Calculated properties

reaction Co(acac)3* → Co(acac)2* + acac* on Si-terminated CoSi2(111) precovered with 4.0 Si per nm², 1.49 nm² cell, acac: acetylacetonate; harmonic transition-state theory on RPBE//rev-vdW-DF2 (remark: DFT didn't follow the whole path); log10 of the reaction probability per collision from the gas (300 °C) -12.2
cleavage of AlI3* into AlI2* + I* on an Al3Ta(110) slab terminated by Al and pre-covered by 8.6 CH3O per nm², 1.4 nm² surface supercell; harmonic transition-state theory on rev-vdW-DF2 (remark: this method missed its lab check on clean surfaces' barriers; the layer has a lower arrangement that the search missed; the surface itself rearranges; only an estimate, as no saddle converged; may be too fast, as any rise to the separated fragments isn't counted); log10 of the reaction probability per collision from the gas (300 °C, if the layer doesn't block it) -6.9